Computed values

Within r²SCAN+rVV10, Ca$_{3}$MgTe$_{4}$ (space group P4/mmm) is found to have a net magnetic moment μ of 0.0 Bohr magnetons per atom. Within r²SCAN, Y$_{2}$PdAl (space group P4/mmm) is found to have a net magnetic moment μ of 0.0 Bohr magnetons per atom. CoO$_{2}$ (space group I4/m) was studied in HSE06, where its net magnetic moment μ equals 0.0 Bohr magnetons per atom. Within r²SCAN, Pd$_{2}$Pt$_{5}$Zn (space group I4/mmm) is found to have a net magnetic moment μ of 0.0 Bohr magnetons per atom. Within r²SCAN, LiMgPO4 (space group Pnma) is found to have a net magnetic moment μ of 0.0 Bohr magnetons per atom. Sr$_{2}$Ir$_{3}$O$_{8}$ (space group R$\bar{3}$m) was studied in HSE06, where its net magnetic moment μ equals 0.0 Bohr magnetons per atom. Ta2NbS6 (space group C2/m) was studied in r²SCAN+D4 (remark: the magnetic order is undecided), where its net magnetic moment μ equals 0.0 Bohr magnetons per atom. Within HSE06+D3, ScGa35Se36 (space group P3m1) is found to have a net magnetic moment μ of 0.0 Bohr magnetons per atom. Ba$_{3}$Pt$_{2}$Sb$_{3}$ (space group P$\bar{6}$2m) was studied in r²SCAN, where its net magnetic moment μ equals 0.0 Bohr magnetons per atom. Within r²SCAN+rVV10, Mg$_{23}$Zn$_{8}$FeTe$_{32}$ (space group P$\bar{4}$2m) (remark: the magnetic order is undecided) is found to have a net magnetic moment μ of 0.1 Bohr magnetons per atom. K2ZnS2 (space group Ibam) was studied in r²SCAN+rVV10, where its net magnetic moment μ equals 0.0 Bohr magnetons per atom. PbZn$_{7}$Ga$_{16}$Ge$_{8}$N$_{32}$ (space group I$\bar{4}$2m) was studied in r²SCANh, where its net magnetic moment μ equals 0.0 Bohr magnetons per atom. Within r²SCAN+rVV10, In$_{5}$P$_{3}$S$_{3}$ (space group Cm) is found to have a net magnetic moment μ of 0.0 Bohr magnetons per atom. Within PBEsol, TiCrC$_{2}$ (space group R$\bar{3}$m) is found to have a net magnetic moment μ of 0.0 Bohr magnetons per atom. Within HSEsol, Ca$_{8}$Y$_{7}$Bi$_{8}$SbSe$_{32}$ (space group C2/m) is found to have a net magnetic moment μ of 0.0 Bohr magnetons per atom. Within r²SCAN+rVV10, B20 RuGe (space group P2$_{1}$3) is found to have a net magnetic moment μ of 0.0 Bohr magnetons per atom.